CsBiH [P-1, triclinic]
functional: r2SCAN
cell volume per atom: 37 Å³/atom

hcp aluminium, As_Al, 1 in 36
functional: r2SCAN
remark: doubtful
substitution energy: 0.7 eV

Hf2Zr2C3(001) slab [P-1, triclinic], 16.8 Å film
functional: r2SCAN
average nearest-neighbor distance: 2.243 Å
distance between the top and bottom atomic planes of the slab: 15.23 Å
closest atom–atom distance: 2.197 Å

La2PdAl6(10-10) slab [P-3m1, trigonal], 15.7 Å film
functional: PBEsol
density of states within about 0.2 eV of the Fermi energy: 0.582 states/eV per atom

ordered GaP0.5Sb0.5 [P1, triclinic], Cd_Ga (site 4 of 6), 1 in 12
functional: PBEsol
substitution energy: 0.9 eV

MgCd2S3, (10-10) film, about 10 Å thick ({211} on the underlying cubic axes), with Hg for the outermost Cd
functional: r2SCAN
valence band maximum below the vacuum level: 5.6 eV

In2AlSb3 [Imm2], (010) surface, 13.5 Å film
functional: PBEsol
surface energy σ: 0.4 J/m^2

CdGa2Se2Te2 [C2, monoclinic], As_Te, 1 in 10
functional: r2SCAN
remark: doubtful
computed maximum bandgap in the neighbourhood of the Fermi energy: 0.743 eV

Pt3Ge2Si2(001) slab [C2/m, monoclinic], 5.0 Å film
functional: r2SCAN+SOC
electron work function: 4.8 eV

K3WS4 [I-43m, cubic]
functional: PBEsol
density of states within about 0.2 eV of the Fermi energy: 0.635 states/eV per atom
elastic constant C11: 44.64 GPa
elastic constant C12: 5.28 GPa
elastic constant C44: -3.22 GPa

TiCoSi [P-62m, hexagonal], Mg_Ti, 16.7% Mg
functional: LAK
power reflection coefficient at 589 nm: 55.12 %
n at 589 nm: 3.553
extinction coefficient at 589 nm: 3.308
n at 193 nm: 1.990
extinction coefficient at 193 nm: 1.957

Al4Zr2C5 [R-3m], N substituting for C (next to 5 Al), 1 in 15
functional: PET-MAD-S 1.6 (machine-learned potential)
substitution energy: -3.3 eV